First-principles data

Within harmonic transition-state theory on rev-vdW-DF2, the reaction Ru(CH2CHCHCH2)(PhEt)* + O* → Ru(CH2CHCHCH)(PhEt)* + OH* on Ru(0001) precovered with 5.0 O per nm² (1.59 nm² cell, PhEt: ethylbenzene) (remark: this method missed its lab check on clean surfaces' barriers; a pose with a barely broken bond is lower; an adsorbed state may be short-lived; may be too fast, as any rise to the separated fragments isn't counted) is found to have a log10 of the forward rate constant in s⁻¹ at 200 °C, per site at unit coverages of -1.4, a log10 of the forward rate constant in s⁻¹ at 300 °C, per site at unit coverages of 1.2 and a log10 of the forward rate constant in s⁻¹ at 400 °C, per site at unit coverages of 3.1.
Within harmonic transition-state theory on RPBE//rev-vdW-DF2, the reaction Al(hfac)(CH3)2* → Al(hfac)(CH3)* + CH3* on Rh(111) (hfac: hexafluoroacetylacetonate) (remark: a bond is so stretched that an adsorbate may be little more than its pieces; the reactant is unbound in this method, so this means little) is found to have a log10 k_fwd (s⁻¹) at 200 °C of 12.4, a log10 k_fwd (s⁻¹) at 300 °C of 12.5 and a log10 k_fwd (s⁻¹) at 400 °C of 12.6.
the dissociation of adsorbed CH3CH2C into adsorbed CH3CHC and H on Ir(100) was studied in harmonic transition-state theory on optB88-vdW//rev-vdW-DF2 (remark: the same calculation in rev-vdW-DF2 missed its lab check on barriers), where its log10 k_fwd (s⁻¹) at 200 °C equals 6.1, its log10 k_fwd (s⁻¹) at 300 °C equals 7.3, its log10 k_fwd (s⁻¹) at 400 °C equals 8.1 and its log10 kb (s⁻¹ per site, unit coverages) at 300 °C equals 6.7.